| Crystal | Case | Theory | Distance from the Zr atom to its nearest neighbour, C (charge 0) [Å] | Displacement of the Zr atom from the lattice site (charge 0) [Å] |
|---|---|---|---|---|
| 4H-silicon carbide | Zr substitutional on Si, site 2a, first coordination shell 4 × C, average site–C distance 1.88 Å | DD-RSH-CAM | 2.10 | 0.07 |